Computed values

At the PET-OMat-S (machine-learned potential) level, the (101) surface plane of Ti₄MoN₄ [I4/m, tetragonal] (thickness t = 10.7 Å) shows a surface formation energy of 2.05 J m⁻². At the r2SCAN level, the (001) surface plane of YbAuIn₂ [Cmcm, orthorhombic] (thickness t = 11.3 Å) (remark: doubtful: it includes the strain energy of another functional's geometry) shows a surface formation energy of 1.03 J m⁻². According to r2SCAN, the (100) surface plane of TaPt₂Pd [Pmmn, orthorhombic] (thickness t = 13.6 Å) has a surface formation energy of 2.00 J m⁻². According to optB88-vdW, the (100) surface plane of lithium zinc phosphate [I-4, tetragonal] (thickness t = 7.1 Å) (remark: doubtful: it includes the strain energy of another functional's geometry) has a surface formation energy of 0.92 J m⁻². At the PET-OMat-S (machine-learned potential) level, the (111) surface plane of BaBi₃ [Pm-3m, cubic] (thickness t = 5.8 Å) shows a surface formation energy of 0.24 J m⁻². At the r2SCAN level, the (110) surface plane of TiTaMo₂ [Cmcm, orthorhombic] (thickness t = 10.3 Å) shows a surface formation energy of 2.96 J m⁻². According to r2SCAN, the (110) surface of Ba4CaZn [P4/mmm] (8.7 Å film) has a surface formation energy of 0.35 J m⁻². At the SevenNet-0 (machine-learned potential) level, the (100) surface plane of Sc₂SbSe [Pnma, orthorhombic] (thickness t = 16.9 Å) shows a surface formation energy of 0.99 J m⁻². At the MACE-MPA-0 (machine-learned potential) level, the (110) surface plane of Ta₂WMn [P4/mmm, tetragonal] (thickness t = 11.0 Å) shows a surface formation energy of 2.72 J m⁻². At the PBEsol level, the (110) surface plane of Ca₄Al₂N [I4₁/amd, tetragonal] (thickness t = 6.8 Å) shows a surface formation energy of 0.98 J m⁻². According to EAM (force field), the (10-10) surface plane of Mo₃Co₃Al₂ [R32, rhombohedral] (thickness t = 6.0 Å) has a surface formation energy of 1.67 J m⁻². According to r2SCAN, the (100) surface of CoPd3Ni4 [I4/mmm] (3.7 Å film) has a surface formation energy of 1.99 J m⁻². According to PBEsol, the (100) surface plane of SrMgAg₅ [I-4m2, tetragonal] (thickness t = 3.6 Å) has a surface formation energy of 1.03 J m⁻². At the MACE-MPA-0 (machine-learned potential) level, the (10-10) surface plane of Zr₂V₃Pt [P6₃/mmc, hexagonal] (thickness t = 13.2 Å) shows a surface formation energy of 1.92 J m⁻². According to PET-OMat-S (machine-learned potential), the (010) surface of RhCu5Al6 [Cmmm] (12.6 Å film) has a surface formation energy of 1.00 J m⁻². At the r2SCAN+SOC level, the (100) surface plane of Ti₂Ga₅ [P4/mbm, tetragonal] (thickness t = 13.6 Å) (remark: doubtful: it includes the strain energy of another functional's geometry) shows a surface formation energy of 1.65 J m⁻². At the PBEsol level, the (100) surface plane of CsHO [Pnma, orthorhombic] (thickness t = 11.0 Å) shows a surface formation energy of 0.23 J m⁻². According to BLYP, the (101) surface plane of Cr₅Al [P4/mmm, tetragonal] (thickness t = 8.2 Å) (remark: doubtful: it includes the strain energy of another functional's geometry) has a surface formation energy of 2.93 J m⁻². At the PBEsol level, the (100) surface of Sc2SnO2 [I4/mmm] (3.6 Å film) shows a surface formation energy of 0.96 J m⁻². According to PBEsol, the (100) surface plane of FrAlGe [P4/nmm, tetragonal] (thickness t = 10.8 Å) has a surface formation energy of 0.42 J m⁻². At the PBEsol level, the (100) surface plane of Pt₂AuGa₂ [P4/mbm, tetragonal] (thickness t = 3.7 Å) shows a surface formation energy of 1.56 J m⁻². At the r2SCAN level, the (111) surface plane of Ni₆In₂N [Fm-3m, cubic] (thickness t = 13.0 Å) shows a surface formation energy of 1.33 J m⁻². At the r2SCAN level, the (11-20) surface of SrZnOTe [P63mc] (4.2 Å film) shows a surface formation energy of 0.45 J m⁻². At the SCAN+rVV10 level, the (11-20) surface of Ga3Al2P4Sb [R3m] (7.9 Å film) (remark: doubtful: it includes the strain energy of another functional's geometry) shows a surface formation energy of 0.86 J m⁻².